Computed values

Task: estimate the rVV10 result for NOF (space group P212121) (at 3 GPa).
Answer: a-axis length 4.138 Å, unit cell dimension b 3.473 Å, cell parameter along the c axis 9.532 Å, mass density 2.376 g/cm3 and relative volume change -15.53 %
Measurements on NOF (solid) at ambient pressure find a density of 1.719 g/cm³ (solid, below melting point).

Task: estimate the HISS result for Sr<sub>4</sub>As<sub>2</sub>ClBr (space group P2/m, No. 10).
Answer: calculated VBM–CBM gap 2.24 eV

Q: What does PET-OMAD-S (machine-learned potential) give for Rb<sub>2</sub>AuAgS<sub>2</sub> (space group C2/m, No. 12)?
A: The heat of formation is -0.68 eV/atom.

Q: What does DFT-HSE06 give for CuGa<sub>2</sub>AsS<sub>2</sub> (space group I-4m2, No. 119)?
A: The calculated smallest direct gap is 1.139 eV.

Q: What does DFT (LDA) give for KMgCdInSe<sub>2</sub>S<sub>2</sub> (space group C2, No. 5)?
A: The calculated VBM–CBM gap is 1.46 eV.

Task: estimate the PET-OMAD-S (machine-learned potential) result for In<sub>5</sub>Ga<sub>2</sub>P<sub>7</sub> (space group I-4m2, No. 119) (on the lattice of In5Ga2As7) (remark: without LO-TO splitting).
Answer: highest phonon wavenumber at q = 0 (without LO–TO splitting) 305 cm^-1

Task: estimate the rVV10 result for HfVS<sub>4</sub> (space group P2/m, No. 10).
Answer: atomic volume 20.3 A^3/atom

Q: What does DFT-PBEsol give for Cd<sub>4</sub>BeSeTe<sub>4</sub> (space group I-4m2, No. 119) (remark: without LO-TO splitting)?
A: The highest phonon wavenumber at q = 0 (without LO–TO splitting) is 425 cm^-1.